DFT results

trigonal InGa3Te2Se2 in P3m1, uniaxial [0001] strain of -2% / PBE+D3(BJ) / average volume per atom: 28 Å3/atom